{"compound": "As4SeO", "space_group": "Pc", "system": "at 1 GPa", "method": "rev-vdW-DF2", "unit cell dimension a [Å]": 6.190, "lattice parameter b [Å]": 10.71, "lattice constant c [Å]": 3.762, "density [g/cm3]": 5.511, "average nearest-neighbor distance [Å]": 2.280, "shortest O–neighbor distance in the first coordination shell [Å]": 1.728}
{"compound": "yttrium orthoaluminate", "space_group": "I4/mcm", "method": "GGA-PBEsol", "unit cell dimension a [Å]": 5.188, "lattice constant c [Å]": 7.421, "density [g/cm3]": 5.449, "average nearest-neighbor distance [Å]": 1.961, "measured": "YAlO3 (orthorhombic, Pnma): density 5.35 g/cm³ (single crystal, undoped)"}
{"compound": "BaSrLaRuO6", "space_group": "R3", "system": "-3% biaxial strain in the (0001) plane", "method": "GGA-PBE", "unit cell dimension a [Å]": 5.924, "lattice constant c [Å]": 15.40, "density [g/cm3]": 5.970, "average nearest-neighbor distance [Å]": 2.140, "shortest Ba–neighbor distance in the first coordination shell [Å]": 2.684, "longest Ba bond length in the first coordination shell [Å]": 3.150}
{"compound": "Mg2ZnO3", "space_group": "Immm", "method": "GGA-PBE", "unit cell dimension a [Å]": 3.029, "lattice parameter b [Å]": 4.275, "lattice constant c [Å]": 9.073, "density [g/cm3]": 4.580, "average nearest-neighbor distance [Å]": 2.122}
{"compound": "TaNbV2O8", "space_group": "P-1", "system": "no spin", "method": "GGA-PBE", "unit cell dimension a [Å]": 4.777, "lattice parameter b [Å]": 5.574, "lattice constant c [Å]": 5.584, "density [g/cm3]": 6.325, "average nearest-neighbor distance [Å]": 1.982}
{"compound": "Hf4C3N", "space_group": "R-3m", "system": "+2.4% biaxial strain in the (11-20) plane", "method": "GGA-PBEsol", "unit cell dimension a [Å]": 3.292, "lattice constant c [Å]": 32.44, "density [g/cm3]": 12.73, "average nearest-neighbor distance [Å]": 2.283, "shortest C–neighbor distance in the first coordination shell [Å]": 2.261, "longest C bond length in the first coordination shell [Å]": 2.387}
{"compound": "BiRuO3", "space_group": "R3c", "system": "+1.5% uniaxial strain along [0001]", "method": "GGA-PBE", "unit cell dimension a [Å]": 5.777, "lattice constant c [Å]": 12.93, "density [g/cm3]": 9.545, "average nearest-neighbor distance [Å]": 2.132, "shortest O–neighbor distance in the first coordination shell [Å]": 2.069, "longest O bond length in the first coordination shell [Å]": 2.078}
{"compound": "HfZrGe2O8", "space_group": "I-4", "system": "-1.5% biaxial strain in the (001) plane", "method": "GGA-PBE", "unit cell dimension a [Å]": 4.826, "lattice constant c [Å]": 10.79, "density [g/cm3]": 7.176, "average nearest-neighbor distance [Å]": 1.839, "shortest Zr–neighbor distance in the first coordination shell [Å]": 2.123, "longest Zr bond length in the first coordination shell [Å]": 2.303}